Computed values

* Nb2CuC [P63/mmc]: r²SCAN n(Nb 4d) per atom summed over filled states 4.1, normalized first moment of the occupied Nb 4d projected density of states about E$_F$ -2.96 eV, n(Cu 3d) per atom summed over filled states 9.6, normalized first moment of the occupied Cu 3d projected density of states about E$_F$ -3.05 eV, n(C 2p) per atom summed over filled states 3.2, normalized first moment of the occupied C 2p projected density of states about E$_F$ -4.56 eV
* Na2TlAg3Cl6 [C2/m]: r2SCAN+rVV10 E$_{form}$ -1.2 eV/atom